Simulation summary

Within PET-MAD-S 1.6 (machine-learned potential), Pb3Sn2S3TeSe (Cm, no. 8) is found to have a formation energy from the elements of -0.54 eV per atom.
A neutral missing Au atom (next to 4 Au, 3 Cu and 5 Pd) in Pd3Au4Cu (C2/m, no. 12) (supercell of 32 atoms) was studied in r2SCAN+SOC (remark: doubtful: the average over energy may be far from the value at the Fermi level itself, and can even change the other way), where its electronic density of states near the Fermi level (within about 0.4 eV) equals 0.553 states/eV per atom.
A neutral Se antisite on the S site (site 5 of 6) in HfSn3S6Se2 (P3m1, no. 156) (supercell of 36 atoms) was studied in vdW-DF2, where its calculated maximum bandgap in the neighbourhood of the Fermi energy equals 0.503 eV and its calculated HOMO-LUMO gap equals 0.503 eV.
MoPt2Se5Te (Cm) was studied in PBEsol+DMFT, where its maximum PM-phase persistent d-shell moment equals 0.112 Bohr magnetons and its largest equal-time local magnetic moment of any d shell equals 1.774 Bohr magnetons.
Within HSE06 hybrid DFT, N at the O position (6-fold site) in orthorhombic La2CuO4 (1-in-16 replacement) is found to have a substitution energy of 4.21 eV.
A neutral Se antisite on the Ga site in Y4GaTeSe2 (P2/m, no. 10) (32-atom supercell, referenced to the pure elements) was studied in r2SCAN meta-GGA, where its formation energy equals -2.56 eV.
Within MS0, the (010) surface of Ba2GaSnAs (P21/m) (9.2 Å film) (remark: doubtful: the gap is so narrow that the bands may be crossed or inverted) is found to have a calculated electronic band gap of 0.14 eV.
Br substituting for S (site 3 of 3) in CdHg2S3 (Cc) (1 in 18) was studied in WC, where its calculated HOMO-LUMO gap equals 0.000 eV.
Within HSE06 hybrid DFT, a neutral native S interstitial in SrCu2GeS4 (P3_221, no. 154) (supercell of 24 atoms) is found to have a calculated maximum bandgap in the neighbourhood of the Fermi energy of 1.221 eV and a calculated HOMO-LUMO gap of 0.477 eV. As measured, undoped SrCu2GeS4 (trigonal) has a band gap of 2.8 eV.
Sn at the Bi position in GdBi2O4Cl (P4/mmm, no. 123) (biaxial ε_∥ = -3% on (001), 25% Sn) was studied in TM (remark: doubtful: the cell isn't fully relaxed), where its net spin magnetisation per cell equals 13.32 Bohr magnetons and its largest atomic spin magnetic moment equals 6.736 Bohr magnetons.
Within DFT (PBEsol), Ir2Co3Ag (P3m1, no. 156) is found to have a frequency of the lowest Γ-point optical mode (negative values denote imaginary frequencies) of 48.14 cm^-1.
Within DFT (PBEsol), the (100) surface of Ge2Si (P21) (11.7 Å film, hydrogen-capped) is found to have an E_vac − E_CBM of 3.88 eV.
Au5In9Sn (Cm, no. 8) was studied in DFT (PBEsol), where its electronic density of states near the Fermi level (within about 0.4 eV) equals 0.334 states/eV per atom.
Br at the Te position (site 6 of 6) in Cd3HgZn2Te6 (P1, no. 1) (1-in-18 replacement) was studied in MS-PBEl, where its calculated maximum bandgap in the neighbourhood of the Fermi energy equals 0.672 eV and its calculated HOMO-LUMO gap equals 0.000 eV.
Co substituting for Zn in zinc-blende ZnS (F-43m) (1 in 27) was studied in HSE06 hybrid DFT (remark: doubtful: the step to a band edge, which was taken from another method's bands, may not hold here), where its calculated maximum bandgap in the neighbourhood of the Fermi energy equals 3.207 eV and its calculated HOMO-LUMO gap equals 3.207 eV. Experimentally, undoped ZnS (β, zincblende, F-43m) has a band gap of 3.84 eV.
HgTl2F2 (I4/mmm, no. 139) was studied in r2SCAN meta-GGA, where its calculated maximum bandgap in the neighbourhood of the Fermi energy equals 1.341 eV and its calculated HOMO-LUMO gap equals 1.341 eV.
Cd at the Cu position in Cu2SnTe3 (Cm, no. 8) (1-in-10 replacement) was studied in r2SCAN meta-GGA, where its cell length a equals 7.555 Å, its b-axis lattice constant equals 13.08 Å, its c-axis length equals 4.432 Å, its mean distance between the dopant and its 4 nearest neighbours equals 2.830 Å and its relative change in volume per atom equals 2.900 %.
Within DD-r2SCANH, alpha-GeTe (R3m, no. 160) is found to have a calculated maximum bandgap in the neighbourhood of the Fermi energy of 0.689 eV and a calculated HOMO-LUMO gap of 0.689 eV. As measured, it has an optical gap of 0.5 eV.
AuCoS2 (11-20) (P6_3/mmc, no. 194) (d_slab = 5.0 Å) was studied in r2SCAN meta-GGA, where its average nearest-neighbour interatomic distance equals 2.194 Å, its distance between the top and bottom atomic planes of the slab equals 3.386 Å and its smallest interatomic separation equals 2.134 Å.
Within SevenNet-l3i5 (machine-learned potential), Cu at the Au position (site 2 of 2) in SrAuAs (P-6m2, no. 187) (1-in-12 replacement) is found to have a substitution energy of 0.39 eV.
Within DFT (PBEsol), a neutral W antisite on the Ta site (site 1 of 3) in Ta6WC7 (C2/m, no. 12) (56-atom supercell, referenced to the pure elements) (remark: doubtful) is found to have a formation energy of 1.74 eV.
Within r2SCAN meta-GGA, Mn3Pt2Ni5 (110) (Pmmm, no. 47) (d_slab = 4.2 Å) is found to have an electronic density of states near the Fermi level (within about 0.2 eV) of 0.654 states/eV per atom, a degree of spin polarisation around E_F of -46.14 % and a largest atomic spin magnetic moment of 4.024 Bohr magnetons.
Within r2SCAN+rVV10, a (110) film of LaAlGe (about 8 Å thick, with In for the outermost Al) is found to have a WF of 3.72 eV.
CoI3 (C2/m) was studied in r2SCAN+rVV10, where its cell length a equals 6.644 Å, its b-axis lattice constant equals 11.51 Å and its c-axis length equals 6.788 Å.
A (100) slab of Pd8Au3 (film thickness ~8 Å, {510}-oriented with respect to the parent cubic axes, Ni in place of the outermost Pd) was studied in DFT (PBEsol), where its electronic density of states near the Fermi level (within about 0.2 eV) equals 1.459 states/eV per atom, its degree of spin polarisation around E_F equals -27.55 % and its largest atomic spin magnetic moment equals 0.911 Bohr magnetons.
Within DFT (PBEsol), MgYAu2Zn2 (P-3m1, no. 164) is found to have an electronic density of states near the Fermi level (within about 0.4 eV) of 0.461 states/eV per atom.
Within HSE06 hybrid DFT, NaAgF2 (100) (C2/m, no. 12) (d_slab = 5.4 Å) is found to have an E_vac − E_CBM of 2.94 eV.
Mg3MoN3 (Cmcm, no. 63) was studied in HSE06 hybrid DFT (remark: doubtful: it includes the strain energy of another functional's geometry), where its formation energy from the elements equals -0.58 eV per atom.
A (100) slab of Fe3Ir8 (film thickness ~8 Å, {510}-oriented with respect to the parent cubic axes, Pt in place of the outermost Ir) was studied in HSEsol, where its electronic density of states near the Fermi level (within about 0.2 eV) equals 0.552 states/eV per atom, its degree of spin polarisation around E_F equals -4.48 % and its largest atomic spin magnetic moment equals 3.634 Bohr magnetons.
Si at the O position (4-fold site) in PbO2 (Pnma, no. 62) (1-in-16 replacement) was studied in HISS+SOC (remark: doubtful: the average over energy may be far from the value at the Fermi level itself, and can even change the other way), where its electronic density of states near the Fermi level (within about 0.4 eV) equals 0.009 states/eV per atom.
Pt at the Ag position (13-fold site) in Ag2Cu (P4/nmm, no. 129) (1-in-16 replacement) was studied in r2SCAN meta-GGA, where its cell length a equals 2.877 Å, its c-axis length equals 11.05 Å, its mean distance between the dopant and its 13 nearest neighbours equals 2.819 Å and its relative change in volume per atom equals -0.618 %.
Within MS2, ordered MgSe0.5Te0.5 (11-20) (R-3m, no. 166) (d_slab = 10.0 Å) is found to have a VBM depth below vacuum of 4.84 eV.